According to HSE, the (001) surface of In2S2Se (C2/c) (6.0 Å film) has a calculated electronic band gap of 1.9 eV.

According to HISS, a (11-20) slab of ordered Mg0.4Cd0.6S0.8Te0.2 (R3m, No. 160) (film 8.3 angstroms in thickness) has a calculated electronic band gap of 2.9 eV.